r2SCAN run on In2AgLa (Cmcm, No. 63), (001)-oriented surface, terminated by half a layer of In over In and, on the other side, terminated by half a layer of In over LaAg finished: average surface energy of the two slab faces = 0.98 J m⁻², isotropic part of the mean tensile surface stress = 1.2 N/m
r2SCAN run on Hf2AlN (R-3m), (10-11) surface, ending in Al over Hf and, on the other side, ending in Hf over N finished: average surface energy of the two slab faces = 2.00 J m⁻², isotropic part of the mean tensile surface stress = 1.3 N/m
r2SCAN+rVV10 run on ZnCd2MgTe4 (I-4, No. 82), (110)-oriented surface, terminated by Te over MgCd and, on the other side, terminated by CdZnTe2 over Te finished: average surface energy of the two slab faces = 0.41 J m⁻², isotropic part of the mean tensile surface stress = 0.3 N/m
r2SCAN+rVV10 run on Ca11Bi10 (I4/mmm), (001) surface, ending in 4 Bi over Ca and 4 Ca and, on the other side, ending in Bi over 4 Ca finished: average surface energy of the two slab faces = 0.73 J m⁻², isotropic part of the mean tensile surface stress = 0.1 N/m
r2SCAN run on Ti3Sb (Pm-3n, No. 223), (110)-oriented surface, terminated by Sb over Ti and, on the other side, terminated by Ti over Ti and Ti finished: average surface energy of the two slab faces = 1.62 J m⁻², isotropic part of the mean tensile surface stress = 2.1 N/m
r2SCAN run on PbZr3O (Cmcm, No. 63), (001)-oriented surface, terminated by Zr over O and, on the other side, terminated by ZrPb over Zr finished: average surface energy of the two slab faces = 1.48 J m⁻², isotropic part of the mean tensile surface stress = 3.3 N/m
r2SCAN run on V6C5 (P3112), (0001) surface, ending in 3 V over 3 C and, on the other side, ending in 2 C over 3 V finished: average surface energy of the two slab faces = 3.82 J m⁻², isotropic part of the mean tensile surface stress = 0.0 N/m
r2SCAN run on Ga5CoTm (P4/mmm, No. 123), (001)-oriented surface, terminated by TmGa over 2 Ga and, on the other side, terminated by 2 Ga over Co finished: average surface energy of the two slab faces = 1.21 J m⁻², isotropic part of the mean tensile surface stress = 1.9 N/m